Calculated properties

selenium–rhodium neutral-atom pair in isolation, lowest electronic state found, relative to the separate atoms / scalar-relativistic PBE0 (remark: not checked against measurements) / V(r = 0.3 Å) 9452.7 eV / V(r = 0.35 Å) 6311.8 eV / V(r = 0.4 Å) 4428.1 eV / V(r = 0.45 Å) 3190.0 eV / V(r = 0.5 Å) 2268.4 eV / V(r = 0.6 Å) 1219.8 eV
hydrogen–platinum neutral-atom pair in isolation, lowest electronic state found, relative to the separate atoms / scalar-relativistic CCSD(T) (remark: not checked against measurements; lacks spin-orbit coupling, which matters here) / V(r = 0.45 Å) 180.3 eV / V(r = 0.5 Å) 130.8 eV / V(r = 0.6 Å) 70.48 eV / V(r = 0.7 Å) 38.46 eV / V(r = 0.8 Å) 20.54 eV / V(r = 0.9 Å) 10.14 eV
an isolated pair of neutral Cl and Zn atoms, lowest electronic state found, relative to the separate atoms / scalar-relativistic Hartree-Fock (remark: not checked against measurements) / V(r = 1.1 Å) 47.34 eV / V(r = 1.2 Å) 30.80 eV / V(r = 1.3 Å) 19.52 eV / V(r = 1.4 Å) 11.84 eV / V(r = 1.5 Å) 6.665 eV / V(r = 1.6 Å) 3.235 eV
bromine–yttrium neutral-atom pair in isolation, lowest electronic state found, relative to the separate atoms / scalar-relativistic ωB97M-V (remark: not checked against measurements) / V(r = 0.3 Å) 8666.7 eV / V(r = 0.35 Å) 5840.9 eV / V(r = 0.4 Å) 4045.1 eV / V(r = 0.45 Å) 2920.9 eV / V(r = 0.5 Å) 2171.7 eV / V(r = 0.6 Å) 1160.2 eV
an isolated pair of neutral Rh and Ir atoms, lowest electronic state found, relative to the separate atoms / scalar-relativistic Hartree-Fock (remark: not checked against measurements) / V(r = 0.4 Å) 7815.2 eV / V(r = 0.45 Å) 5412.3 eV / V(r = 0.5 Å) 3840.6 eV / V(r = 0.6 Å) 2086.5 eV / V(r = 0.7 Å) 1198.9 eV / V(r = 0.8 Å) 698.3 eV
bromine–xenon neutral-atom pair in isolation, lowest electronic state found, relative to the separate atoms / scalar-relativistic LDA (remark: not checked against measurements) / V(r = 2.2 Å) 2.248 eV / V(r = 2.4 Å) 0.602 eV / V(r = 2.6 Å) -0.134 eV / V(r = 2.8 Å) -0.404 eV / V(r = 3 Å) -0.452 eV
strontium–tellurium neutral-atom pair in isolation, lowest electronic state found, relative to the separate atoms / scalar-relativistic ωB97M-V (remark: not checked against measurements) / V(r = 1.3 Å) 83.03 eV / V(r = 1.4 Å) 57.93 eV / V(r = 1.5 Å) 40.32 eV / V(r = 1.6 Å) 28.25 eV / V(r = 1.8 Å) 13.62 eV / V(r = 2 Å) 5.429 eV
zinc–lanthanum neutral-atom pair in isolation, lowest electronic state found, relative to the separate atoms / scalar-relativistic ωB97M-V (remark: not checked against measurements) / V(r = 0.3 Å) 9987.5 eV / V(r = 0.35 Å) 6737.4 eV / V(r = 0.4 Å) 4689.0 eV / V(r = 0.45 Å) 3281.2 eV / V(r = 0.5 Å) 2357.7 eV / V(r = 0.6 Å) 1312.4 eV
Ni–Ni pair (neutral atoms, isolated), lowest electronic state found, relative to the separate atoms / scalar-relativistic PBE0 (remark: not checked against measurements) / V(r = 2 Å) -1.463 eV
indium–lutetium neutral-atom pair in isolation, lowest electronic state found, relative to the separate atoms / scalar-relativistic PBE0 (remark: not checked against measurements) / V(r = 2.6 Å) -1.195 eV
hydrogen–selenium neutral-atom pair in isolation, lowest electronic state found, relative to the separate atoms / scalar-relativistic MP2 (remark: not checked against measurements) / V(r = 0.6 Å) 47.17 eV / V(r = 0.7 Å) 26.91 eV / V(r = 0.8 Å) 14.47 eV / V(r = 0.9 Å) 6.835 eV / V(r = 1 Å) 2.210 eV / V(r = 1.1 Å) -0.526 eV
an isolated pair of neutral Si and Ru atoms, lowest electronic state found, relative to the separate atoms / scalar-relativistic PBE0 (remark: not checked against measurements) / V(r = 1.8 Å) -2.391 eV / V(r = 2 Å) -3.532 eV
helium–cesium neutral-atom pair in isolation, lowest electronic state found, relative to the separate atoms / scalar-relativistic CCSD(T) (remark: not checked against measurements) / V(r = 1 Å) 33.43 eV / V(r = 1.1 Å) 24.02 eV / V(r = 1.2 Å) 17.59 eV / V(r = 1.3 Å) 12.99 eV / V(r = 1.4 Å) 9.594 eV / V(r = 1.5 Å) 7.058 eV
calcium–rhenium neutral-atom pair in isolation, lowest electronic state found, relative to the separate atoms / scalar-relativistic r²SCAN (remark: not checked against measurements) / V(r = 0.7 Å) 632.5 eV / V(r = 0.8 Å) 373.1 eV / V(r = 0.9 Å) 224.9 eV
carbon–copper neutral-atom pair in isolation, lowest electronic state found, relative to the separate atoms / scalar-relativistic LDA (remark: not checked against measurements) / V(r = 0.4 Å) 699.5 eV / V(r = 0.45 Å) 503.8 eV / V(r = 0.5 Å) 359.6 eV / V(r = 0.6 Å) 185.4 eV / V(r = 0.7 Å) 100.1 eV / V(r = 0.8 Å) 56.41 eV
Kr–Kr pair (neutral atoms, isolated), lowest electronic state found, relative to the separate atoms / scalar-relativistic CCSD(T) (remark: the same calculation in r2SCAN missed its lab check on noble gases' repulsion below 80 eV) / V(r = 3.25 Å) 0.117 eV / V(r = 3.5 Å) 0.032 eV / V(r = 3.75 Å) -0.001 eV
scandium–selenium neutral-atom pair in isolation, lowest electronic state found, relative to the separate atoms / scalar-relativistic MP2 (remark: not checked against measurements) / V(r = 0.6 Å) 703.6 eV / V(r = 0.7 Å) 430.5 eV / V(r = 0.8 Å) 276.5 eV / V(r = 0.9 Å) 179.7 eV / V(r = 1 Å) 116.3 eV / V(r = 1.1 Å) 75.08 eV
an isolated pair of neutral Ar and Cs atoms, lowest electronic state found, relative to the separate atoms / scalar-relativistic PBE0 (remark: not checked against measurements) / V(r = 0.6 Å) 1004.4 eV / V(r = 0.7 Å) 611.3 eV / V(r = 0.8 Å) 400.2 eV / V(r = 0.9 Å) 273.1 eV / V(r = 1 Å) 191.4 eV / V(r = 1.1 Å) 135.2 eV
an isolated pair of neutral Zn and Ba atoms, lowest electronic state found, relative to the separate atoms / scalar-relativistic r²SCAN (remark: not checked against measurements) / V(r = 0.7 Å) 773.5 eV / V(r = 0.8 Å) 463.4 eV / V(r = 0.9 Å) 280.3 eV / V(r = 1 Å) 174.6 eV / V(r = 1.1 Å) 112.7 eV / V(r = 1.2 Å) 74.85 eV
barium–lanthanum neutral-atom pair in isolation, lowest electronic state found, relative to the separate atoms / scalar-relativistic CCSD(T) (remark: not checked against measurements) / V(r = 1.5 Å) 65.65 eV / V(r = 1.6 Å) 46.23 eV / V(r = 1.8 Å) 22.81 eV / V(r = 2 Å) 10.90 eV / V(r = 2.2 Å) 4.933 eV / V(r = 2.4 Å) 1.946 eV
an isolated pair of neutral B and Cl atoms, lowest electronic state found, relative to the separate atoms / scalar-relativistic CCSD(T) (remark: not checked against measurements) / V(r = 1.3 Å) -0.908 eV / V(r = 1.4 Å) -3.214 eV
technetium–tantalum neutral-atom pair in isolation, lowest electronic state found, relative to the separate atoms / scalar-relativistic ωB97M-V (remark: not checked against measurements) / V(r = 0.35 Å) 10470.4 eV / V(r = 0.4 Å) 7165.0 eV / V(r = 0.45 Å) 5003.4 eV / V(r = 0.5 Å) 3512.6 eV / V(r = 0.6 Å) 1852.5 eV / V(r = 0.7 Å) 1051.1 eV
hafnium–osmium neutral-atom pair in isolation, lowest electronic state found, relative to the separate atoms / scalar-relativistic Hartree-Fock (remark: not checked against measurements) / V(r = 0.45 Å) 7245.5 eV / V(r = 0.5 Å) 5087.2 eV / V(r = 0.6 Å) 2571.6 eV / V(r = 0.7 Å) 1383.7 eV / V(r = 0.8 Å) 780.6 eV / V(r = 0.9 Å) 452.1 eV
tin–antimony neutral-atom pair in isolation, lowest electronic state found, relative to the separate atoms / scalar-relativistic MP2 (remark: not checked against measurements) / V(r = 0.9 Å) 467.2 eV / V(r = 1 Å) 295.9 eV / V(r = 1.1 Å) 187.5 eV / V(r = 1.2 Å) 119.8 eV / V(r = 1.3 Å) 77.37 eV / V(r = 1.4 Å) 50.34 eV